Calculated properties

When trigonal Ru₂Pt (P-3m1, no. 164) is calculated with DFT-PBE, the electronic density of states near the Fermi level (within about 0.2 eV) is 1.096 states/eV per atom.